## Al$_2$Zr [P6$_2$22]
DFT (r2SCAN) results
remark: doubtful: the cell is unstable against strain in DFT
single-crystal elastic constant C11: 35.26 GPa
single-crystal elastic constant C12: 145.9 GPa
single-crystal elastic constant C13: 52.61 GPa
single-crystal elastic constant C33: 220.2 GPa
single-crystal elastic constant C44: -176.5 GPa

## Ba$_3$AsClBr$_2$ [P4/mmm]
TM results
theoretical smallest valence-to-conduction band gap at the same k-point: 0.897 eV

## NiPd$_8$Fe$_2$ [C2/m]
DFT (r2SCAN) results
DOS near E$_F$ (about ±0.4 eV): 0.766 states/eV per atom
spin polarisation near the Fermi level: -55.66 %
maximum atom-resolved spin moment: 3.457 Bohr magnetons

## In$_2$NiIr$_2$CrTi$_2$ [P$\bar{4}$m2]
BEEF-vdW results
DOS near E$_F$ (about ±0.2 eV): 0.593 states/eV per atom
spin polarisation near the Fermi level: -25.21 %
maximum atom-resolved spin moment: 2.033 Bohr magnetons

## MgSrSi [Pnma], +2% uniaxial deformation along [100]
DFT (r2SCAN) results
strain energy: 2.923 meV/atom
uniaxial normal stress (compression negative): 1.863 GPa

## In$_2$Cu$_2$Pd [R$\bar{3}$m]
DFT (PBEsol) results
lowest ω$_{opt}$(Γ) (< 0 if imaginary): 76.30 cm^-1

## Al$_4$NP$_2$As [Pmm2]
hybrid DFT (HSE06) results
V/N: 17.8 Å³ per atom

## ScLa$_4$SbSe$_2$ [P2/m], at the lattice parameters of La$_4$BiSbSe$_2$
AM05 results
DOS near E$_F$ (about ±0.2 eV): 1.331 states/eV per atom

## MoTa [Fd$\bar{3}$m]
rev-vdW-DF2 results
remark: doubtful
average Fermi velocity: 6.839 10⁵ m/s

## TiAl$_2$MgO$_6$ [P$\bar{3}$m1]
HSEsol results
theoretical E$_g$: 1.21 eV

## Al$_2$GaIn$_2$Sb$_5$ [I$\bar{4}$m2]
optB88-vdW results
formation energy from the elements: -0.16 eV atom⁻¹

## Ru$_2$VTi$_3$Si$_4$ [Amm2], +3% uniaxial deformation along [010]
TM results
net magnetization: 0.09 μB/atom